- Lu2NiSn6 (space group Cmmm), r2SCAN cell and atomic positions, with b > c > a: r2SCAN with spin–orbit coupling + Boltzmann transport with a constant mean free path (remark: the same calculation in r2SCAN missed its lab check; so anisotropic that a polycrystal's value can lie far from the mean) apparent carrier density from the size of the mean Hall coefficient at 295 K 1.56 ×10²² cm⁻³, Hall mobility at 295 K per nm of mean free path 2.09 cm²/(V s)
- YRhIn (space group P-62m), r2SCAN structure: HSE06 + Boltzmann transport with a constant mean free path (remark: the same calculation in r2SCAN missed its lab check; so anisotropic that a polycrystal's value can lie far from the mean) apparent carrier density from the size of the mean Hall coefficient at 295 K 3.62 ×10²² cm⁻³, Hall mobility at 295 K per nm of mean free path 0.914 cm²/(V s)
- Y2Ni2Ga (space group Immm), crystal structure from r²SCAN, cell edges a, b, c in order of increasing length: PBEsol + Boltzmann transport with a constant mean free path (remark: the same calculation in r2SCAN missed its lab check; so anisotropic that a polycrystal's value can lie far from the mean) apparent carrier density from the size of the mean Hall coefficient at 295 K 2.30 ×10²² cm⁻³, Hall mobility at 295 K per nm of mean free path 1.90 cm²/(V s)
- Sc3NiSi3 (space group C2/m), r2SCAN cell and atomic positions, with c > a > b: LAK + Boltzmann transport with a constant mean free path (remark: the same calculation in r2SCAN missed its lab check) apparent carrier density from the size of the mean Hall coefficient at 295 K 1.58 ×10²² cm⁻³, Hall mobility at 295 K per nm of mean free path 1.61 cm²/(V s)
- LaAuCd (space group P-62m), r2SCAN-relaxed structure: LAK + Boltzmann transport with a constant mean free path (remark: the same calculation in r2SCAN missed its lab check) apparent carrier density from the size of the mean Hall coefficient at 295 K 8.58 ×10²² cm⁻³, Hall mobility at 295 K per nm of mean free path 0.466 cm²/(V s)
- Pd5CdSe (space group P4/mmm), r2SCAN-relaxed structure: HSE06 + Boltzmann transport with a constant mean free path (remark: the same calculation in r2SCAN missed its lab check) apparent carrier density from the size of the mean Hall coefficient at 295 K 2.38 ×10²² cm⁻³, Hall mobility at 295 K per nm of mean free path 0.990 cm²/(V s)
- K2Cu5Te5 (space group Cmcm), crystal structure from r²SCAN, cell edges a, b, c in order of increasing length: PBEsol + Boltzmann transport with a constant mean free path (remark: the same calculation in r2SCAN missed its lab check; without dispersion, so weakly bound layers or chains may lie too far apart; may not be converged; so anisotropic that a polycrystal's value can lie far from the mean; numerically unsure, as it hardly conducts in one direction) apparent carrier density from the size of the mean Hall coefficient at 295 K 0.0644 ×10²² cm⁻³
- Lu5Au2Te2 (space group Cmce), structure optimized with r2SCAN, axes chosen so that a > c > b: HSE06 + Boltzmann transport with a constant mean free path (remark: the same calculation in r2SCAN missed its lab check; without dispersion, so weakly bound layers or chains may lie too far apart; so anisotropic that a polycrystal's value can lie far from the mean) apparent carrier density from the size of the mean Hall coefficient at 295 K 0.582 ×10²² cm⁻³, Hall mobility at 295 K per nm of mean free path 2.76 cm²/(V s)
- Hf9Ni11 (space group I4/m), r2SCAN-relaxed structure: r2SCAN + Boltzmann transport with a constant mean free path (remark: this method missed its lab check; the bands' parts of the mean Hall coefficient nearly cancel, so unequal scattering could change even its sign) apparent carrier density from the size of the mean Hall coefficient at 295 K 1.46 ×10²² cm⁻³, Hall mobility at 295 K per nm of mean free path 1.89 cm²/(V s)
- La3Os (space group Pnma), r2SCAN cell and atomic positions, with b > a > c: r2SCAN with spin–orbit coupling + Boltzmann transport with a constant mean free path (remark: the same calculation in r2SCAN missed its lab check) apparent carrier density from the size of the mean Hall coefficient at 295 K 1.01 ×10²² cm⁻³, Hall mobility at 295 K per nm of mean free path 1.33 cm²/(V s)
- Na3B20 (space group Cmmm), r2SCAN cell and atomic positions, with b > a > c: HSE06 + Boltzmann transport with a constant mean free path (remark: the same calculation in r2SCAN missed its lab check; so anisotropic that a polycrystal's value can lie far from the mean) apparent carrier density from the size of the mean Hall coefficient at 295 K 0.371 ×10²² cm⁻³, Hall mobility at 295 K per nm of mean free path 4.33 cm²/(V s)
- SnNbS2 (space group P63/mmc), r2SCAN structure: LAK + Boltzmann transport with a constant mean free path (remark: the same calculation in r2SCAN missed its lab check; the mean Hall coefficient's sign depends on the scattering that is assumed; so anisotropic that a polycrystal's value can lie far from the mean) apparent carrier density from the size of the mean Hall coefficient at 295 K 23.9 ×10²² cm⁻³, Hall mobility at 295 K per nm of mean free path 0.118 cm²/(V s)
- C14 SrMg2 (space group P63/mmc), r2SCAN structure: r2SCAN + Boltzmann transport with a constant mean free path (remark: this method missed its lab check) apparent carrier density from the size of the mean Hall coefficient at 295 K 0.795 ×10²² cm⁻³, Hall mobility at 295 K per nm of mean free path 3.86 cm²/(V s)
- CaHgSn (space group P6_3mc), r2SCAN-relaxed structure: r2SCAN + Boltzmann transport with a constant mean free path (remark: this method missed its lab check; so anisotropic that a polycrystal's value can lie far from the mean) apparent carrier density from the size of the mean Hall coefficient at 295 K 0.102 ×10²² cm⁻³, Hall mobility at 295 K per nm of mean free path 6.18 cm²/(V s)
- Sc3TlC (space group Pm-3m), r2SCAN-relaxed structure: HSE06 + Boltzmann transport with a constant mean free path (remark: the same calculation in r2SCAN missed its lab check; its Fermi surface is small, so slight doping could change this greatly) apparent carrier density from the size of the mean Hall coefficient at 295 K 0.0237 ×10²² cm⁻³, Hall mobility at 295 K per nm of mean free path 7.19 cm²/(V s)
- LaRe2Si2 (space group Imma), r2SCAN structure, axes a < b < c: LAK + Boltzmann transport with a constant mean free path (remark: the same calculation in r2SCAN missed its lab check; so anisotropic that a polycrystal's value can lie far from the mean) apparent carrier density from the size of the mean Hall coefficient at 295 K 5.80 ×10²² cm⁻³, Hall mobility at 295 K per nm of mean free path 0.324 cm²/(V s)
- ZrNi4P2 (space group P4_2/mnm), r2SCAN-relaxed structure: r2SCAN with spin–orbit coupling + Boltzmann transport with a constant mean free path (remark: the same calculation in r2SCAN missed its lab check) apparent carrier density from the size of the mean Hall coefficient at 295 K 12.9 ×10²² cm⁻³, Hall mobility at 295 K per nm of mean free path 0.394 cm²/(V s)
- Ti2PbC (space group P63/mmc), r2SCAN structure: HSE06 + Boltzmann transport with a constant mean free path (remark: the same calculation in r2SCAN missed its lab check; so anisotropic that a polycrystal's value can lie far from the mean) apparent carrier density from the size of the mean Hall coefficient at 295 K 2.67 ×10²² cm⁻³, Hall mobility at 295 K per nm of mean free path 1.85 cm²/(V s)
- Li2Pt (space group P6/mmm), r2SCAN-relaxed structure: r2SCAN + Boltzmann transport with a constant mean free path (remark: this method missed its lab check; the lattice has imaginary phonons at 295 K in one or more functionals; so anisotropic that a polycrystal's value can lie far from the mean) apparent carrier density from the size of the mean Hall coefficient at 295 K 2.23 ×10²² cm⁻³, Hall mobility at 295 K per nm of mean free path 2.10 cm²/(V s)
- W3NiB3 (space group Cmcm), crystal structure from r²SCAN, cell edges a, b, c in order of increasing length: r2SCAN + Boltzmann transport with a constant mean free path (remark: this method missed its lab check) apparent carrier density from the size of the mean Hall coefficient at 295 K 2.82 ×10²² cm⁻³, Hall mobility at 295 K per nm of mean free path 1.52 cm²/(V s)
- epsilon-ZrH2, r2SCAN-relaxed structure: HSE06 + Boltzmann transport with a constant mean free path (remark: the same calculation in r2SCAN missed its lab check) apparent carrier density from the size of the mean Hall coefficient at 295 K 1.52 ×10²² cm⁻³, Hall mobility at 295 K per nm of mean free path 2.12 cm²/(V s)
- fluorite-type LaH2, r2SCAN-relaxed structure: PBEsol + Boltzmann transport with a constant mean free path (remark: the same calculation in r2SCAN missed its lab check) apparent carrier density from the size of the mean Hall coefficient at 295 K 36.5 ×10²² cm⁻³, Hall mobility at 295 K per nm of mean free path 0.0990 cm²/(V s)
- Hf3Nb2Ga3 (space group P6_3/mcm), r2SCAN-relaxed structure: r2SCAN with spin–orbit coupling + Boltzmann transport with a constant mean free path (remark: the same calculation in r2SCAN missed its lab check) apparent carrier density from the size of the mean Hall coefficient at 295 K 0.808 ×10²² cm⁻³, Hall mobility at 295 K per nm of mean free path 2.45 cm²/(V s)
- La4B2CI5 (space group C2/m), r2SCAN structure, axes b < c < a: r2SCAN with spin–orbit coupling + Boltzmann transport with a constant mean free path (remark: the same calculation in r2SCAN missed its lab check; without dispersion, so weakly bound layers or chains may lie too far apart; so anisotropic that a polycrystal's value can lie far from the mean; numerically unsure, as it hardly conducts in one direction) apparent carrier density from the size of the mean Hall coefficient at 295 K 0.0218 ×10²² cm⁻³